DFT results

r2SCAN+rVV10 predicts that a bilayer of GaSe-type Ga2SeTe (Se-Ga-Ga-Te from the bottom) with its upper layer shifted 7/12 of the cell's long diagonal from AbbA AbbA stacking (sites lettered from the bottom, anions in capitals, AbbA BccB is at 1/3) (remark: not checked against measurements) has a stacking energy relative to AbbA BccB of 12.46 meV per unit cell, an interlayer gap Δz between the interfacial atomic planes of 3.511 Å and an electrostatic potential of the top vacuum region relative to the bottom one of 698.9 mV. r2SCAN+rVV10 gives a bilayer of GaSe-type GaInS2 (S-Ga-In-S from the bottom) with its upper layer shifted 5/12 of the cell's long diagonal from AbbA AbbA stacking (sites lettered from the bottom, anions in capitals, AbbA BccB is at 1/3) (remark: not checked against measurements) a stacking energy relative to AbbA BccB of 9.34 meV per unit cell, an interlayer gap Δz between the interfacial atomic planes of 3.158 Å and an electrostatic potential of the top vacuum region relative to the bottom one of -782.6 mV.